Calculated properties

[LDA on r2SCAN+rVV10 geometries] a free-standing (101) film of 6 cation layers cut from rutile (P42/mnm) TiO2, at +2% biaxial strain, bare (remark: not checked against measurements; these methods wrongly put other TiO2 phases below rutile): energy relative to the bulk rutile (P42/mnm) phase without strain = 402.9 meV per cation, energy of the equally strained crystal that it was cut from relative to the bulk rutile (P42/mnm) phase without strain = 51.4 meV per cation